Compound  Space group  Case  Theory  Result
AgBiOSe  P4/nmm  -  PBEsol, harmonic  PBEsol frequency of the lowest zone-center optical mode (imaginary given as negative) 39 cm⁻¹; PBEsol maximum zone-center phonon frequency without the nonanalytic term 397 cm⁻¹; PBEsol-calculated frequency of the lowest-lying cell-doubling phonon (negative for an unstable mode) 20 cm⁻¹; PBEsol minimum phonon frequency ω_min (negative if imaginary, otherwise set to 0) 0 cm⁻¹; phonon ω_max (PBEsol) 467 cm⁻¹; PBEsol mean phonon frequency ⟨ω⟩ 159 cm⁻¹
Heusler Pd2HfAl  -  -  PBEsol, harmonic  PBEsol frequency of the lowest zone-center optical mode (imaginary given as negative) 76 cm⁻¹; PBEsol maximum zone-center phonon frequency without the nonanalytic term 239 cm⁻¹; PBEsol-calculated frequency of the lowest-lying cell-doubling phonon (negative for an unstable mode) 34 cm⁻¹; PBEsol minimum phonon frequency ω_min (negative if imaginary, otherwise set to 0) 0 cm⁻¹; upper edge of the PBEsol phonon spectrum 266 cm⁻¹; PBEsol mean phonon frequency ⟨ω⟩ 134 cm⁻¹
RbBiOSe  P4/nmm  -  PBEsol, harmonic  PBEsol frequency of the lowest zone-center optical mode (imaginary given as negative) 44 cm⁻¹; PBEsol maximum zone-center phonon frequency without the nonanalytic term 616 cm⁻¹; PBEsol-calculated frequency of the lowest-lying cell-doubling phonon (negative for an unstable mode) 23 cm⁻¹; PBEsol minimum phonon frequency ω_min (negative if imaginary, otherwise set to 0) 0 cm⁻¹; phonon ω_max (PBEsol) 627 cm⁻¹; PBEsol mean phonon frequency ⟨ω⟩ 139 cm⁻¹
MgZn  P63/mmc  -  PBEsol, harmonic  PBEsol frequency of the lowest zone-center optical mode (imaginary given as negative) 65 cm⁻¹; PBEsol maximum zone-center phonon frequency without the nonanalytic term 315 cm⁻¹; PBEsol-calculated frequency of the lowest-lying cell-doubling phonon (negative for an unstable mode) -14 cm⁻¹; PBEsol minimum phonon frequency ω_min (negative if imaginary, otherwise set to 0) -14 cm⁻¹; upper edge of the PBEsol phonon spectrum 315 cm⁻¹
SrMg5Sn3  P4/mmm  element: Sr  PBEsol, harmonic  PBEsol frequency of the lowest zone-center optical mode (imaginary given as negative) 59 cm⁻¹; PBEsol maximum zone-center phonon frequency without the nonanalytic term 261 cm⁻¹; PBEsol-calculated frequency of the lowest-lying cell-doubling phonon (negative for an unstable mode) 25 cm⁻¹; PBEsol minimum phonon frequency ω_min (negative if imaginary, otherwise set to 0) 0 cm⁻¹; upper edge of the PBEsol phonon spectrum 286 cm⁻¹; PBEsol mean phonon frequency ⟨ω⟩ 138 cm⁻¹
SrIr3Ge2  P6/mmm  element: Ge  PBEsol, harmonic  PBEsol frequency of the lowest zone-center optical mode (imaginary given as negative) 73 cm⁻¹; PBEsol maximum zone-center phonon frequency without the nonanalytic term 272 cm⁻¹; upper edge of the PBEsol phonon spectrum 294 cm⁻¹
KSbO3  R-3  -  PBEsol, harmonic  PBEsol frequency of the lowest zone-center optical mode (imaginary given as negative) 130 cm⁻¹; PBEsol maximum zone-center phonon frequency without the nonanalytic term 629 cm⁻¹; PBEsol-calculated frequency of the lowest-lying cell-doubling phonon (negative for an unstable mode) 44 cm⁻¹; PBEsol minimum phonon frequency ω_min (negative if imaginary, otherwise set to 0) 0 cm⁻¹; upper edge of the PBEsol phonon spectrum 644 cm⁻¹; PBEsol mean phonon frequency ⟨ω⟩ 333 cm⁻¹
C15 MgZn2  Fd-3m  -  PBEsol, harmonic  PBEsol frequency of the lowest zone-center optical mode (imaginary given as negative) 81 cm⁻¹; PBEsol maximum zone-center phonon frequency without the nonanalytic term 277 cm⁻¹; PBEsol-calculated frequency of the lowest-lying cell-doubling phonon (negative for an unstable mode) 68 cm⁻¹; PBEsol minimum phonon frequency ω_min (negative if imaginary, otherwise set to 0) 0 cm⁻¹; upper edge of the PBEsol phonon spectrum 277 cm⁻¹; PBEsol mean phonon frequency ⟨ω⟩ 152 cm⁻¹
L21 LaCu2In  -  -  PBEsol, harmonic  PBEsol frequency of the lowest zone-center optical mode (imaginary given as negative) 85 cm⁻¹; PBEsol maximum zone-center phonon frequency without the nonanalytic term 154 cm⁻¹; PBEsol-calculated frequency of the lowest-lying cell-doubling phonon (negative for an unstable mode) 22 cm⁻¹; most negative phonon frequency in PBEsol (negative denotes imaginary, 0 if there are no imaginary modes) 0 cm⁻¹; upper edge of the PBEsol phonon spectrum 159 cm⁻¹; PBEsol mean phonon frequency ⟨ω⟩ 100 cm⁻¹
Li4TmCuO4  C2/m  -  PBEsol, harmonic  PBEsol frequency of the lowest zone-center optical mode (imaginary given as negative) 84 cm⁻¹; PBEsol maximum zone-center phonon frequency without the nonanalytic term 650 cm⁻¹; PBEsol-calculated frequency of the lowest-lying cell-doubling phonon (negative for an unstable mode) -15 cm⁻¹; PBEsol minimum phonon frequency ω_min (negative if imaginary, otherwise set to 0) -28 cm⁻¹; upper edge of the PBEsol phonon spectrum 725 cm⁻¹
Ho3ScAs4  Pm-3m  element: Sc  PBEsol, harmonic  PBEsol frequency of the lowest zone-center optical mode (imaginary given as negative) 75 cm⁻¹; PBEsol maximum zone-center phonon frequency without the nonanalytic term 200 cm⁻¹; PBEsol-calculated frequency of the lowest-lying cell-doubling phonon (negative for an unstable mode) 52 cm⁻¹; PBEsol minimum phonon frequency ω_min (negative if imaginary, otherwise set to 0) 0 cm⁻¹; upper edge of the PBEsol phonon spectrum 212 cm⁻¹; PBEsol mean phonon frequency ⟨ω⟩ 146 cm⁻¹
Sm3GaN  Pm-3m  -  PBEsol, harmonic  PBEsol frequency of the lowest zone-center optical mode (imaginary given as negative) 91 cm⁻¹; PBEsol maximum zone-center phonon frequency without the nonanalytic term 417 cm⁻¹; PBEsol-calculated frequency of the lowest-lying cell-doubling phonon (negative for an unstable mode) -16 cm⁻¹; PBEsol minimum phonon frequency ω_min (negative if imaginary, otherwise set to 0) -16 cm⁻¹; upper edge of the PBEsol phonon spectrum 466 cm⁻¹
Pd2Be  I4/mmm  element: Be  PBEsol, harmonic  PBEsol frequency of the lowest zone-center optical mode (imaginary given as negative) 109 cm⁻¹; PBEsol maximum zone-center phonon frequency without the nonanalytic term 442 cm⁻¹; PBEsol-calculated frequency of the lowest-lying cell-doubling phonon (negative for an unstable mode) 73 cm⁻¹; PBEsol minimum phonon frequency ω_min (negative if imaginary, otherwise set to 0) 0 cm⁻¹; upper edge of the PBEsol phonon spectrum 447 cm⁻¹; PBEsol mean phonon frequency ⟨ω⟩ 233 cm⁻¹
half-Heusler TaIrGe  -  element: Ge  PBEsol, harmonic  PBEsol frequency of the lowest zone-center optical mode (imaginary given as negative) 181 cm⁻¹; PBEsol maximum zone-center phonon frequency without the nonanalytic term 209 cm⁻¹; PBEsol-calculated frequency of the lowest-lying cell-doubling phonon (negative for an unstable mode) 90 cm⁻¹; PBEsol minimum phonon frequency ω_min (negative if imaginary, otherwise set to 0) 0 cm⁻¹; upper edge of the PBEsol phonon spectrum 245 cm⁻¹; PBEsol mean phonon frequency ⟨ω⟩ 168 cm⁻¹
LiZr2N3  C2/m  -  PBEsol, harmonic  PBEsol frequency of the lowest zone-center optical mode (imaginary given as negative) 87 cm⁻¹; PBEsol maximum zone-center phonon frequency without the nonanalytic term 653 cm⁻¹; PBEsol-calculated frequency of the lowest-lying cell-doubling phonon (negative for an unstable mode) 58 cm⁻¹; PBEsol minimum phonon frequency ω_min (negative if imaginary, otherwise set to 0) 0 cm⁻¹; upper edge of the PBEsol phonon spectrum 667 cm⁻¹; PBEsol mean phonon frequency ⟨ω⟩ 352 cm⁻¹
Ni3Be2Zn  P4/mmm  -  PBEsol, harmonic  PBEsol frequency of the lowest zone-center optical mode (imaginary given as negative) 138 cm⁻¹; PBEsol maximum zone-center phonon frequency without the nonanalytic term 524 cm⁻¹; PBEsol-calculated frequency of the lowest-lying cell-doubling phonon (negative for an unstable mode) 76 cm⁻¹; PBEsol minimum phonon frequency ω_min (negative if imaginary, otherwise set to 0) 0 cm⁻¹; upper edge of the PBEsol phonon spectrum 525 cm⁻¹; PBEsol mean phonon frequency ⟨ω⟩ 294 cm⁻¹
B2 LiAg  -  -  PBEsol, harmonic  PBEsol frequency of the lowest zone-center optical mode (imaginary given as negative) 338 cm⁻¹; PBEsol maximum zone-center phonon frequency without the nonanalytic term 338 cm⁻¹; PBEsol-calculated frequency of the lowest-lying cell-doubling phonon (negative for an unstable mode) 40 cm⁻¹; PBEsol minimum phonon frequency ω_min (negative if imaginary, otherwise set to 0) 0 cm⁻¹; upper edge of the PBEsol phonon spectrum 389 cm⁻¹; PBEsol mean phonon frequency ⟨ω⟩ 210 cm⁻¹
chalcopyrite magnesium silicon arsenide  -  -  PBEsol, harmonic  PBEsol frequency of the lowest zone-center optical mode (imaginary given as negative) 71 cm⁻¹; PBEsol maximum zone-center phonon frequency without the nonanalytic term 389 cm⁻¹; PBEsol-calculated frequency of the lowest-lying cell-doubling phonon (negative for an unstable mode) 52 cm⁻¹; PBEsol minimum phonon frequency ω_min (negative if imaginary, otherwise set to 0) 0 cm⁻¹; phonon ω_max (PBEsol) 418 cm⁻¹; PBEsol mean phonon frequency ⟨ω⟩ 221 cm⁻¹
LiRu2Sb  Fm-3m  element: Sb  PBEsol, harmonic  PBEsol frequency of the lowest zone-center optical mode (imaginary given as negative) 165 cm⁻¹; PBEsol maximum zone-center phonon frequency without the nonanalytic term 431 cm⁻¹; PBEsol-calculated frequency of the lowest-lying cell-doubling phonon (negative for an unstable mode) 61 cm⁻¹; PBEsol minimum phonon frequency ω_min (negative if imaginary, otherwise set to 0) 0 cm⁻¹; upper edge of the PBEsol phonon spectrum 431 cm⁻¹; PBEsol mean phonon frequency ⟨ω⟩ 225 cm⁻¹
KBiOSe  P4/nmm  -  PBEsol, harmonic  PBEsol frequency of the lowest zone-center optical mode (imaginary given as negative) 26 cm⁻¹; PBEsol maximum zone-center phonon frequency without the nonanalytic term 600 cm⁻¹; PBEsol-calculated frequency of the lowest-lying cell-doubling phonon (negative for an unstable mode) 14 cm⁻¹; PBEsol minimum phonon frequency ω_min (negative if imaginary, otherwise set to 0) 0 cm⁻¹; phonon ω_max (PBEsol) 614 cm⁻¹; PBEsol mean phonon frequency ⟨ω⟩ 148 cm⁻¹
BeS  P63mc  -  PBEsol, harmonic  PBEsol frequency of the lowest zone-center optical mode (imaginary given as negative) 119 cm⁻¹; PBEsol maximum zone-center phonon frequency without the nonanalytic term 648 cm⁻¹; PBEsol-calculated frequency of the lowest-lying cell-doubling phonon (negative for an unstable mode) 69 cm⁻¹; PBEsol minimum phonon frequency ω_min (negative if imaginary, otherwise set to 0) 0 cm⁻¹; upper edge of the PBEsol phonon spectrum 667 cm⁻¹; PBEsol mean phonon frequency ⟨ω⟩ 406 cm⁻¹
KNaBe2F6  P1  -  PBEsol, harmonic  PBEsol frequency of the lowest zone-center optical mode (imaginary given as negative) 59 cm⁻¹; PBEsol maximum zone-center phonon frequency without the nonanalytic term 907 cm⁻¹; PBEsol-calculated frequency of the lowest-lying cell-doubling phonon (negative for an unstable mode) 28 cm⁻¹; PBEsol minimum phonon frequency ω_min (negative if imaginary, otherwise set to 0) 0 cm⁻¹; upper edge of the PBEsol phonon spectrum 983 cm⁻¹; PBEsol mean phonon frequency ⟨ω⟩ 343 cm⁻¹
MgBC  P-6m2  -  PBEsol, harmonic  PBEsol frequency of the lowest zone-center optical mode (imaginary given as negative) 275 cm⁻¹; PBEsol maximum zone-center phonon frequency without the nonanalytic term 1039 cm⁻¹; PBEsol-calculated frequency of the lowest-lying cell-doubling phonon (negative for an unstable mode) -98 cm⁻¹; PBEsol minimum phonon frequency ω_min (negative if imaginary, otherwise set to 0) -171 cm⁻¹; upper edge of the PBEsol phonon spectrum 1053 cm⁻¹
PbGeTeO6  P312  element: Te  PBEsol, harmonic  PBEsol frequency of the lowest zone-center optical mode (imaginary given as negative) 79 cm⁻¹; PBEsol maximum zone-center phonon frequency without the nonanalytic term 673 cm⁻¹; PBEsol-calculated frequency of the lowest-lying cell-doubling phonon (negative for an unstable mode) 45 cm⁻¹; PBEsol minimum phonon frequency ω_min (negative if imaginary, otherwise set to 0) 0 cm⁻¹; upper edge of the PBEsol phonon spectrum 693 cm⁻¹; PBEsol mean phonon frequency ⟨ω⟩ 363 cm⁻¹